GeSiO4 (C2221) by PBEsol (remark: without LO-TO splitting) => highest optical phonon frequency at Γ 1089 cm-1